Simulation summary

r2SCAN+SOC run on Ba₂TaPt₄Si₃ (space group P-4m2) finished: volume = 20.1 Å³ per atom